Calculated properties

| Compound | Symmetry | Case | Method | Result |
|---|---|---|---|---|
| NiGe3 | P-3m1, No. 164 | no spin | r2SCAN | E_form -0.1 eV atom⁻¹ |
| Pt8ReO4(PO4)(SO4)6 | P-4 | - | r2SCAN | calculated E_gap 0.3 eV |
| Hg2MnF6 | C2/m | - | r2SCAN+U+rVV10 | V/N 15 A^3/atom |
| 4H-NbSe2 | P-6m2 | - | r2SCAN+DMFT at 600 K with a fixed double counting | spectral weight on magnetic ions normalised to the total at the poorer edge of the DMFT energy gap, assigned 0 if there is no gap or a broad band sets it 0.00 % |
| InSbO3 | P21 | - | r2SCAN+rVV10 | E_form -1.7 eV atom⁻¹ |
| beryllium diboride | F-43m, No. 216 | - | r2SCAN | V/N 7 A^3/atom |
| CrTiMoO6 | P42nm | - | r2SCANh | E_form -2.6 eV atom⁻¹ |
| IrSc2O6 | P321, No. 150 | - | r2SCAN | incompressibility 172 GPa |